| Formula | Symmetry | System | Method | Remark | Result |
|---|---|---|---|---|---|
| Ba7Nb(BO3)6(10-10) surface | R-3, No. 148 | outermost layer 2 O, subsurface BaB2O | r2SCAN meta-GGA | - | moment within spheres of topmost atoms (Nb) 0.37 μB |
| BaSrCuO3(100) surface | C2/m, No. 12 | outermost layer BaSrO2, subsurface Cu2O2 | r2SCAN meta-GGA | - | moment within spheres of topmost atoms (Cu) 0.41 μB |
| quadruple perovskite AgCu3V4O12(100) surface | - | outermost layer half a layer of V, subsurface 4 O | r2SCAN meta-GGA | - | moment within spheres of topmost atoms (V) 0.04 μB |
| Ti2OF5 | I4/mmm | (101) surface, ending in half a plane of F over Ti | r2SCAN meta-GGA | - | moment within spheres of topmost atoms (Ti) 0.06 μB |
| LaNiO3 | Pnma | (001) surface, ending in 2 O over O | r2SCAN meta-GGA | - | moment within spheres of topmost atoms (Ni) 0.86 μB |
| MoO(SO4) | P-1, No. 2 | (100) face, outermost layer S, subsurface O | r2SCAN+U | - | moment within spheres of topmost atoms (Mo) 0.49 μB |
| angelellite (Fe4O3(AsO4)2) | P-1 | (10-2) surface, ending in O over O and O | r2SCAN+U | - | moment within spheres of topmost atoms (Fe) 3.91 μB |
| Sr4AlRuO8 | Cmmm | (101) surface, ending in Sr4AlRuO8 over Sr4AlRuO8 | r2SCAN meta-GGA | - | moment within spheres of topmost atoms (Ru) 1.35 μB |
| pyrochlore Lu2Ru2O7(110) surface | - | outermost layer half a layer of O, subsurface half a layer of LuRu, half a layer of O and LuRuO3 | r2SCAN meta-GGA | - | moment within spheres of topmost atoms (Ru) 1.08 μB |
| MnGa12 | Im-3m | (110) surface, ending in half a plane of Ga over 4 Ga | r2SCAN meta-GGA | - | moment within spheres of topmost atoms (Mn) 3.33 μB |
| FeIr2(021) surface | Cmcm, No. 63 | outermost layer Fe, subsurface Ir | r2SCAN meta-GGA | - | moment within spheres of topmost atoms (Fe) 3.17 μB |
| C10H12MnN2O6(110) surface | C2/c, No. 15 | outermost layer H (out of NH2), subsurface H (out of CH), H (out of OH), C (out of C2H), C, H, H, CH (out of C2H), O (out of OH), C (out of CH), NH (out of NH2) and CO | r2SCAN+rVV10 | - | moment within spheres of topmost atoms (Mn) 4.23 μB |
| La2ZnRhO6(010) surface | P21/c, No. 14 | outermost layer 2 O, subsurface La | r2SCAN meta-GGA | - | moment within spheres of topmost atoms (Rh) 0.50 μB |
| AgNi(SO4)2(10-2) surface | P-1, No. 2 | outermost layer O, subsurface O | r2SCAN meta-GGA | - | moment within spheres of topmost atoms (Ni) 1.63 μB; moment within spheres of topmost atoms (Ag) 0.31 μB |
| EuCu(100) surface | Pnma, No. 62 | outermost layer Eu, subsurface Cu | r2SCAN meta-GGA | - | moment within spheres of topmost atoms (Eu) 6.98 μB |
| VGa(100) surface | P4/mmm, No. 123 | outermost layer half a layer of V, subsurface Ga | r2SCAN meta-GGA | - | moment within spheres of topmost atoms (V) 1.95 μB |
| Pr2Mn3Sb4S12(-131) surface | P-1, No. 2 | outermost layer S, subsurface PrSb | r2SCAN meta-GGA | 4f moments left out | moment within spheres of topmost atoms (Mn) 4.13 μB |
| CsEuBr3 | Pnma | (010) surface, ending in half a plane of CsBr over Br | r2SCAN+rVV10 | - | moment within spheres of topmost atoms (Eu) 6.88 μB |
| Ba2Ru7O18(010) surface | P-1, No. 2 | outermost layer half a layer of RuO2, subsurface O | r2SCAN meta-GGA | - | moment within spheres of topmost atoms (Ru) 0.28 μB |
| TaFeGe(100) surface | Pnma, No. 62 | outermost layer Ta, subsurface Fe | r2SCAN meta-GGA | - | moment within spheres of topmost atoms (Fe) 2.28 μB |
| FeGe2(10-1) surface | C2/m, No. 12 | outermost layer Ge, subsurface Ge and Fe | r2SCAN meta-GGA | - | moment within spheres of topmost atoms (Fe) 1.72 μB |
| CsSmMnSe3(010) surface | Cmcm, No. 63 | outermost layer Cs, subsurface 2 Se | r2SCAN+rVV10 | 4f moments left out | moment within spheres of topmost atoms (Mn) 4.12 μB |
| HfV2O6(001) surface | C2/m, No. 12 | outermost layer O, subsurface V | r2SCAN+U | - | moment within spheres of topmost atoms (V) 0.74 μB |
| FeNi2Rh(111) surface | P4/mmm, No. 123 | outermost layer FeNi2Rh, subsurface FeNi2Rh | r2SCAN meta-GGA | - | moment within spheres of topmost atoms (Fe) 3.31 μB; moment within spheres of topmost atoms (Ni) 0.91 μB; moment within spheres of topmost atoms (Rh) 0.79 μB |